Simulation summary

When ZrO2 (P4_2/nmc) (tetragonal polymorph, stretched along [110] under uniaxial stress) is calculated with r2SCAN (remark: past the first instability in r2SCAN), the elastic strain energy per atom under a tensile strain of 35% is 1297.3 meV atom⁻¹, the elastic strain energy per atom under a tensile strain of 37.5% is 1456.9 meV atom⁻¹, the elastic strain energy per atom under a tensile strain of 40% is 1621.8 meV atom⁻¹, the elastic strain energy per atom under a tensile strain of 42.5% is 1791.3 meV atom⁻¹, the elastic strain energy per atom under a tensile strain of 45% is 1964.2 meV atom⁻¹ and the elastic strain energy per atom under a tensile strain of 47.5% is 2139.2 meV atom⁻¹. We ran r2SCAN+rVV10 on Pca2₁ Hf0.5Zr0.5O2 with Ba on 6.25% and Ta on 12.5% of the cation sites (zero stress, single Hf13Zr13Ta4Ba2O64 SQS, homogeneous polarization switching via the tetragonal phase) and found that its mean anion shift relative to the cation sublattice is 0.590 Å and its path-averaged dynamical charge of the anion is -1.92 e. When an isolated Mg atom on pristine Pnma-NiSi(010) (b < a, c) is calculated with rev-vdW-DF2 (remark: the same calculation in r2SCAN+rVV10 missed its lab check on barriers; probably depends on the cell's size; the thin slab distorts; the surface is metastable, as it has a lower form), the adatom migration barrier for hopping in the most favourable direction is 0.513 eV and the activation energy for surface diffusion by hopping, second-lowest-barrier direction is 0.881 eV. We ran transition-state theory on HSE06-D3(BJ)//r2SCAN+rVV10 on the ligand transfer O* + COF2 → O-COF* + F*, which hands F to a top Al atom (originally bonded to 3 O) on α-Al2O3 (0001), clean surface (1.37 nm² surface cell) (remark: not checked against measurements; a barrierless path may exist; a higher saddle may lie on the way; the saddle covers only a later part of the step) and found that its log10 of the rate coefficient in s⁻¹ for crossing the activation barrier from the adsorbed state, 150 °C is 7.6, its log10 of the rate coefficient in s⁻¹ for crossing the activation barrier from the adsorbed state, 250 °C is 8.5 and its log10 of the rate coefficient in s⁻¹ for crossing the activation barrier from the adsorbed state, 350 °C is 9.1. When polar orthorhombic Hf0.25Zr0.75O2 with Si substituting for 6.25% of the cations (unstressed, disorder represented by a single Zr23Hf7Si2O64 quasirandom cell) is calculated with r2SCAN+rVV10 (remark: not checked against measurements; a more distorted form of the stress-free polar phase is lower; uncertain, as one strain is very soft), the K_VRH is 195 GPa and the modulus of rigidity (Hill average) is 86 GPa. When the conversion of adsorbed NiCl2 and adsorbed hydrogen into adsorbed NiCl and adsorbed HCl on Ni(111) is calculated with optB88-vdW//rev-vdW-DF2 (remark: the same calculation in rev-vdW-DF2 missed its lab check; the saddle is only one stage's, and another may be higher; DFT didn't follow the whole path), the E_act vs. separately adsorbed reactants is 1.78 eV. We ran RPBE//rev-vdW-DF2 on the reaction H2O* → OH* + H* on Ir(211) precovered with 9.1 O per nm² (1.09 nm² cell) (remark: the layer has a lower arrangement that the search missed; the search may have missed a lower arrangement of the layer) and found that its forward activation barrier from the adsorbed reactant is 1.44 eV, its transition-state energy relative to the gas-phase reactant is 1.14 eV and its change in transition-state energy from the clean surface, with both energies relative to the gas is 0.78 eV. We ran LAK with a full core hole on r2SCAN geometries on an O atom (of a hydroxyl; neighbours Ga at 1.92 Å (which has 5 O), Zn at 2.00 Å (4 O), In at 2.35 Å (6 O); H at 1.008 Å; 1.01 Å from the defect) at interstitial H (charge +1; as a hydroxyl; nearest metals Zn at 2.4 Å, Ga at 2.4 Å, Zn at 2.6 Å, In at 2.7 Å and Ga at 2.8 Å) in amorphous In-Ga-Zn-O (In:Ga:Zn = 1:1:4) (convolved with a 1 eV broadening function, energies calibrated on the observed peak of ZnO) (remark: such values missed their lab check; a learned potential made the glass; includes a lasting rearrangement of the glass) and found that its oxygen K-edge XAS onset (0.25 Mb cross-section threshold) is 534.10 eV, its centre of gravity of the oxygen K-edge X-ray absorption spectrum over 528–548 eV is 539.63 eV, its position of the 1st of 3 absorption peaks at the O K edge is 535.8 eV, its O K-edge absorption peak energy (2nd of 3 peaks) is 539.4 eV and its O K-edge XANES peak position (peak 3 of 3) is 546.9 eV. When Os on Al's site in wurtzite AlN (P63mc) (charge -2, spin 3/2, about C3v symmetry, nucleus: Al with 4 N at 1.83 to 1.92 Å, 3.09 Å from the atom with the most spin, mean of 6 alike) is calculated with DD-PBE0 on HSE06 geometries (remark: the isotropic part lacks core polarization), the isotropic hyperfine parameter a for ²⁷Al is -1.92 MHz and the ²⁷Al dipolar hyperfine coupling b (A∥ = a_iso + 2b) is 0.67 MHz. When a lithium–zinc defect pair (Li_Ga–Zn_Ga) in wurtzite GaN (charge -1, spin 1, about Cs symmetry, nucleus: Zn with 4 N at 2.00 to 2.03 Å, part of the defect, 3.29 Å from the atom with the most spin) is calculated with r2SCAN on HSE06 geometries (remark: the isotropic part lacks core polarization), the a_iso(⁶⁷Zn) is -13.8 MHz and the ⁶⁷Zn dipolar hyperfine coupling T (A∥ = a_iso + 2T) is -2.22 MHz. When Al(N(CH3)2)(Me-amd) adsorbed on Al/Ru-terminated RuAl(110) (Me-amd: N,N'-dimethylacetamidinate) is calculated with RPBE//rev-vdW-DF2 (remark: the same calculation in rev-vdW-DF2 missed its lab check), the formation energy ΔEf with respect to solid aluminum and gaseous CH4, NH3 and H2 is 5.47 eV. When a Zn atom (bonded to 4 O; 3.81 Å from the defect) at an O vacancy with one H 2.6 Å away (charge -1; as H on metal; the missing O was bonded to 1 In, 1 Ga and 1 Zn; the metals nearest to the vacant site are In at 1.5 Å, Ga at 1.6 Å, Ga at 2.6 Å, Ga at 3.5 Å and Ga at 3.6 Å) in non-crystalline InGaZnO4 is calculated with HSE06 on r2SCAN geometries (remark: such values missed their lab check; a learned potential made the glass; the structure isn't a minimum in HSE06; metals trap two of the electrons, and in HSE06 such forms are almost never as stable as charge +1), the ⁶⁷Zn quadrupolar coupling constant C_Q is -29.5 MHz. We ran optB88-vdW//rev-vdW-DF2 on the reaction Cu(hfac)(vtms)* → Cu(CF3C(O)CC(CF3)O)(vtms)* + H* on Al-terminated θ-CuAl2(001) precovered with 21.9 Cu per nm² (1.83 nm² cell, hfac: hexafluoroacetylacetonate, vtms: vinyltrimethylsilane, SiC5H12) (remark: the same calculation in rev-vdW-DF2 missed its lab check on clean surfaces' barriers; the surface itself rearranges; counts from the reactant's rearranged layer; the top may be too high, as its layer is in a higher form than the reactant's; the layer is metastable) and found that its transition-state energy relative to the gas-phase reactant is -0.47 eV. We ran HSE06 on a palladium interstitial defect (Pd_i) in InAlP2 (P-4m2) (remark: a lower state may be missing; a further charge may be stable; a charge may not be stable; this method missed its lab check) and found that its most positive stable charge state is 1 e and its lowest stable net charge is 0.00 e. When an aluminum–fluorine defect pair (Al_Hf–F_O) in ferroelectric orthorhombic HfO2 (charge -1, spin 1/2, on the O site with 3 Hf at a mean 2.10 Å, about C1 symmetry, nucleus: Al with 5 O at 1.89 to 2.00 Å and 1 F at 1.94 Å, part of the defect, 3.94 Å from the atom with the most spin) is calculated with HSE06 (remark: this charge is never the stable one; the electron may be partly the host's own), the aluminum-27 nuclear quadrupole coupling eQV_zz/h is 4.40 MHz, the ηQ is 0.62, the atomic spin population (Voronoi partitioning) is 0.001 electrons and the p-orbital spin population in the atom's PAW sphere is 0.001 electrons. We ran RPBE on rescaled r2SCAN geometries on Pt2Al3 (P-3m1) (remark: not checked against measurements) and found that its bulk ballistic G/A along [1-210] (T = 300 K) is 0.474 ×10¹⁵ S/m². When a Ga atom (bonded to 4 O; 2.42 Å from the defect) at an O vacancy holding two H (charge 0; as two H on metals; the missing O was bonded to 1 In and 2 Ga; nearest metals Ga at 1.8 Å, In at 2.2 Å, Ga at 2.4 Å, Ga at 3.4 Å and Ga at 3.8 Å) in amorphous In-Ga-Zn-O (In:Ga:Zn = 2:3:1) is calculated with LAK on r2SCAN geometries (remark: such values missed their lab check; a learned potential made the glass), the C_Q(⁷¹Ga) is 28.1 MHz. We ran r2SCAN+rVV10 on an F atom (bonded to Si; one of 2 alike) of intact adsorbed SiF2 on silylated SiO2 (α-cristobalite, (101) face) with 2.4 –OSi(CH₃)₃ and 2.4 residual OH per nm² (areal coverage of 0.61 per square nanometer) (remark: one of several forms of this termination; at best metastable, as a reacted form is lower) and found that its r(F-Si) is 1.62 Å and its height z (z = 0 at the top heavy atom of the adsorbate-free surface) is -2.4 Å. We ran r2SCAN+rVV10 on Mg at the Cu(111)/h-BN interface (coherent, 2 BN layers) (Γ = 1/0.66 atoms/nm², 1:1 interface supercell, twisted by 0°, BN lattice strained 0.7% and 0.7%) (remark: the same calculation in r2SCAN missed its lab check; an idealized interface, with no sites tried inside the BN) and found that its Rice-Wang embrittlement energy per solute atom, signed negative for embrittlers and positive for cohesion enhancers, solute ending up on the Cu fracture surface is -0.16 eV and its ΔW_sep (solute on the Cu fracture surface) is -0.04 J/m^2. When an In atom (bonded to 5 O; 3.27 Å from the defect) at interstitial H (charge -1; as H on metal; nearest metals Zn at 1.6 Å, In at 2.2 Å, Zn at 2.4 Å, Zn at 3.1 Å and In at 3.3 Å) in amorphous indium-zinc oxide (1:2 In:Zn) is calculated with LAK on r2SCAN geometries (remark: such values missed their lab check, which had only other elements; a learned potential made the glass; usually not the lowest form at this charge; the sign means little, as η is near 1), the ¹¹⁵In NMR quadrupolar coupling parameter C_Q is 208 MHz. When gaseous RhH(Me-amd)(SH)(CO) (Me-amd: N,N'-dimethylacetamidinate) is calculated with ωB97X-D3(BJ), the μ is 4.71 D. We ran PBEsol ΔSCF on HSE06 geometries on an Al atom (bonded to 5 O at 1.75 to 2.08 Å; bonded to the added O; 2.1 Å into the amorphous Al2O3 from the interface) at interstitial O (charge -2; 0.3 Å into the amorphous Al2O3 from the interface) in a stack of amorphous InGaZn4O7 capped with amorphous Al2O3 (remark: atoms' shifts narrowly missed their lab check; one small model of the interface; includes a wider rearrangement of the stack; atoms move off their sites; the frozen core made Al's shifts 12% off in test molecules) and found that its ΔEB(Al 2p) relative to the same atom in the defect-free system is -1.35 eV, its Al 2p initial-state shift referenced to the same atom without the defect is -1.33 eV and its contribution of final-state screening to the aluminum 2p XPS shift compared with the same atom without the defect is -0.02 eV. When an aluminum–nitrogen defect pair (Al_Ge–N_O) in quartz-type GeO2 (charge 0, spin 1, about C1 symmetry, nucleus: Ge with 3 O at 1.73 Å and 1 N at 1.88 Å, 1.88 Å from the atom with the most spin) is calculated with PBEsol on HSE06 geometries, the nuclear quadrupole coupling constant CQ of ⁷³Ge is -17.5 MHz and the atomic spin population (Voronoi partitioning) is 0.002 electrons. When Ru (P6_3/mmc) ((10-11)[-12-10] shear loading, all other σij = 0) is calculated with PBEsol (remark: the same calculation in r2SCAN missed its lab check; in r2SCAN an instability sets in before the peak), the theoretical shear strength at the first true-stress peak is 27.2 GPa.